r²SCAN gives NiPtCuAl (space group F4̄3m) an interband ε2 at 3 eV of 9.0 and an interband ε2 at 5 eV of 5.7.

r²SCAN+U predicts that Ba₂CaCu₂MoO₈ (space group P4/mmm) has a barium electric field gradient (Vzz) of -1.08 ×10²¹ V/m², a Ba quadrupolar asymmetry parameter ηQ of 0.00, a magnitude of the Ba quadrupole coupling constant of 6.14 MHz, a highest pure quadrupole resonance frequency of barium of 3.07 MHz, a calcium electric field gradient (Vzz) of -1.05 ×10²¹ V/m² and a Ca quadrupolar asymmetry parameter ηQ of 0.00.